{"compound": "NaLiO2", "space_group": "P-6m2", "method": "r²SCAN", "average electronic part of the relative permittivity": 2.611, "long-wavelength refractive index n∞ averaged over polarisation directions": 1.616}
{"compound": "beta-TaNO", "space_group": "P21/c", "method": "EV93", "average electronic part of the relative permittivity": 8.255, "long-wavelength refractive index n∞ averaged over polarisation directions": 2.873}
{"compound": "HfSn3O8", "space_group": "P2", "method": "HLE16", "average electronic part of the relative permittivity": 4.033, "long-wavelength refractive index n∞ averaged over polarisation directions": 2.008}
{"compound": "orthorhombic LaScS3", "space_group": "Cmcm, #63", "method": "GGA-PBEsol", "remark": "doubtful", "average electronic part of the relative permittivity": 8.805, "long-wavelength refractive index n∞ averaged over polarisation directions": 2.967}
{"compound": "rhombohedral cadmium metastannate", "system": "-0.75% uniaxial strain along [11-20]", "method": "GGA-PBEsol", "remark": "doubtful", "average electronic part of the relative permittivity": 4.982, "long-wavelength refractive index n∞ averaged over polarisation directions": 2.232}
{"compound": "cubic K2AgRhF6", "space_group": "Fm-3m, #225", "method": "LDA", "remark": "doubtful", "average electronic part of the relative permittivity": 3.638, "long-wavelength refractive index n∞ averaged over polarisation directions": 1.907}
{"compound": "tetragonal CsCdCl2Br", "space_group": "P4/mmm, #123", "method": "GGA-PBEsol", "remark": "doubtful", "average electronic part of the relative permittivity": 3.823, "long-wavelength refractive index n∞ averaged over polarisation directions": 1.955, "ne − no": 0.062}
{"compound": "triclinic GaPOSeS2", "space_group": "P1, #1", "method": "GGA-PBEsol", "average electronic part of the relative permittivity": 5.414, "long-wavelength refractive index n∞ averaged over polarisation directions": 2.327}
{"compound": "CaS3", "space_group": "Aea2", "method": "GGA-PBEsol", "remark": "doubtful", "average electronic part of the relative permittivity": 6.901, "long-wavelength refractive index n∞ averaged over polarisation directions": 2.627}
{"compound": "monoclinic Cd4MgZnSe5Te", "space_group": "Cm, #8", "method": "GGA-PBEsol", "remark": "doubtful", "average electronic part of the relative permittivity": 7.330, "long-wavelength refractive index n∞ averaged over polarisation directions": 2.707}
{"compound": "RbSnInBr4Cl2", "space_group": "C2", "method": "GGA-PBEsol", "average electronic part of the relative permittivity": 3.419, "long-wavelength refractive index n∞ averaged over polarisation directions": 1.849}
{"compound": "Na2LaBiS4", "space_group": "P2/m", "method": "r²SCAN", "average electronic part of the relative permittivity": 5.969, "long-wavelength refractive index n∞ averaged over polarisation directions": 2.443}
{"compound": "monoclinic Na4GaCl5", "space_group": "C2/m, #12", "method": "GGA-PBEsol", "average electronic part of the relative permittivity": 3.076, "long-wavelength refractive index n∞ averaged over polarisation directions": 1.754}
{"compound": "trigonal SrNiSeO6", "space_group": "P312, #149", "system": "on the lattice of SrNiTeO6", "method": "HLE16", "remark": "doubtful", "average electronic part of the relative permittivity": 6.313, "long-wavelength refractive index n∞ averaged over polarisation directions": 2.513}
{"compound": "monoclinic Ba2Ga4Te5Se3", "space_group": "Pm, #6", "method": "GGA-PBEsol", "remark": "doubtful", "average electronic part of the relative permittivity": 8.083, "long-wavelength refractive index n∞ averaged over polarisation directions": 2.843}
{"compound": "Mg3HgS2Se2", "space_group": "Pmm2", "method": "GGA-PBEsol", "average electronic part of the relative permittivity": 5.556, "long-wavelength refractive index n∞ averaged over polarisation directions": 2.357}
{"compound": "monoclinic ZnSiPSb", "space_group": "Cc, #9", "method": "r2SCAN+D3(BJ)-ATM", "remark": "doubtful", "average electronic part of the relative permittivity": 12.24, "long-wavelength refractive index n∞ averaged over polarisation directions": 3.499}
{"compound": "trigonal Mg3Cd3SeTe5", "space_group": "P3m1, #156", "method": "GGA-PBEsol", "remark": "doubtful", "average electronic part of the relative permittivity": 6.823, "isotropic average of the lattice thermal conductivity tensor at 300 K [W/m·K]": 3.786, "phonon thermal conductivity κph in the plane normal to c at 300 K [W/m·K]": 4.364, "c-axis lattice thermal conductivity at 300 K [W/m·K]": 2.631, "κl,avg (300 K, no isotope scattering) [W/m·K]": 3.860, "long-wavelength refractive index n∞ averaged over polarisation directions": 2.612}
{"compound": "Ca4BiSeSI", "space_group": "I-4m2", "method": "GGA-PBEsol", "remark": "doubtful", "average electronic part of the relative permittivity": 7.557, "long-wavelength refractive index n∞ averaged over polarisation directions": 2.749}
{"compound": "monoclinic Sr2HfPtO6", "space_group": "C2/m, #12", "method": "r²SCAN", "average electronic part of the relative permittivity": 5.114, "long-wavelength refractive index n∞ averaged over polarisation directions": 2.261}
{"compound": "orthorhombic Ba2TiOS3", "space_group": "Immm, #71", "system": "on the lattice of Ba2HfOS3", "method": "r2SCAN+D3(BJ)", "remark": "doubtful", "average electronic part of the relative permittivity": 7.000, "long-wavelength refractive index n∞ averaged over polarisation directions": 2.646}
{"compound": "tetragonal Bi2VSbO8", "space_group": "I-4, #82", "system": "at 10 GPa", "method": "r2SCAN+D3(BJ)-ATM", "average electronic part of the relative permittivity": 6.075, "long-wavelength refractive index n∞ averaged over polarisation directions": 2.465, "ne − no": -0.097}
{"compound": "monoclinic Y3CuO6", "space_group": "P2/m, #10", "method": "GGA-PBEsol", "remark": "doubtful", "average electronic part of the relative permittivity": 5.970, "long-wavelength refractive index n∞ averaged over polarisation directions": 2.443}
{"compound": "triclinic Zn2SnSiSb2P2", "space_group": "P1, #1", "method": "GGA-PBEsol", "remark": "doubtful", "average electronic part of the relative permittivity": 15.76, "long-wavelength refractive index n∞ averaged over polarisation directions": 3.970}